{"formula": "Mg3Y3Au2Ag", "sg": "P-62m", "xc": "rMS-RPBEl", "heat of formation [eV per atom]": -0.63}